Computed values

At the r²SCAN on HSE06 geometries level, As on Si's site next to interstitial H in α-quartz SiO2 (P3221) (charge -1, spin 1/2, about C1 symmetry, nucleus: Si with 4 O at 1.58 to 1.63 Å, 2.94 Å from the atom with the most spin) (remark: this charge is never the stable one) shows a net spin on the atom (in its Voronoi cell) of 0.010 electrons.

According to r²SCAN on HSE06 geometries, the O(i)-P(Si) complex in β-Si3N4 (charge 0, spin 1/2, about Cs symmetry, nucleus: Si with 4 N at 1.73 to 1.74 Å, 3.35 Å from the atom with the most spin, mean of 2 alike) has a net spin on the atom (in its Voronoi cell) of 0.000 electrons.

According to HSE06 hybrid DFT, Mn(Hf) in m-HfO2 (charge +1, spin 2, about C1 symmetry, nucleus: Hf with 7 O at 2.04 to 2.22 Å, 3.1 Å from the atom with the most spin) (remark: the ground state is unsure) has a net spin on the atom (in its Voronoi cell) of 0.003 electrons, a net s spin on the atom (in its PAW sphere) of 0.001 electrons and a net d spin on the atom (in its PAW sphere) of 0.002 electrons.

At the DD-PBE0 on HSE06 geometries level, the Zn(Si)-As(Si) complex in Si (charge +1, spin 1, about C3v symmetry, nucleus: Si with 4 Si at 2.33 to 2.36 Å, 3.86 Å from the atom with the most spin, mean of 3 alike) (remark: the ground state is unsure; probably depends on the cell's size) shows a net spin on the atom (in its Voronoi cell) of 0.013 electrons.

According to r²SCAN on HSE06 geometries, Si on Ga's site next to a vacancy of Ga in InGaZnO4 (P2/m) (Ga and Zn ordered in rows, charge -1, spin 1/2, about C1 symmetry, nucleus: Si with 4 O at 1.60 to 1.68 Å, part of the defect, 5.35 Å from the atom with the most spin) (remark: this charge is never the stable one) has a net spin on the atom (in its Voronoi cell) of 0.000 electrons.

At the HSE06 hybrid DFT level, the C(i)-Al(Si) complex in 4H-SiC (4H polytype, charge 0, spin 1/2, on the quasi-cubic site of Si, about Cs symmetry, nucleus: Si with 5 C at 1.84 to 1.98 Å, 1.98 Å from the atom with the most spin) shows a net spin on the atom (in its Voronoi cell) of 0.045 electrons, a net s spin on the atom (in its PAW sphere) of -0.003 electrons, a net p spin on the atom (in its PAW sphere) of -0.006 electrons and a net d spin on the atom (in its PAW sphere) of 0.030 electrons.

According to r²SCAN on HSE06 geometries, Cu on Si's site in zinc-blende SiGe (F-43m) (an ordered alloy, charge 0, spin 1/2, about Cs symmetry, nucleus: Si with 4 Ge at 2.40 to 2.41 Å, 5.99 Å from the atom with the most spin) (remark: not the lowest state that a search found; not HSE06's ground state; probably depends on the cell's size; a mean over unlike nuclei or directions; sensitive to the k-mesh) has a net spin on the atom (in its Voronoi cell) of 0.042 electrons.